Simulation summary

O vacancy in the interfacial region of orthorhombic Hf₀.₅Zr₀.₅O₂(100) on amorphous SiO₂, 0.3 Å deep in the o-phase Hf₀.₅Zr₀.₅O₂, relative to interface 1
functional: TASK
remark: one site in one model; the same calculation in HSE06 missed its lab check
trap level Et(+2/0) referenced to EV of orthorhombic Hf₀.₅Zr₀.₅O₂: 3.46 eV
trap level Et(0/-1) referenced to EV of orthorhombic Hf₀.₅Zr₀.₅O₂: 4.62 eV
trap level Et(-1/-2) referenced to EV of orthorhombic Hf₀.₅Zr₀.₅O₂: 4.49 eV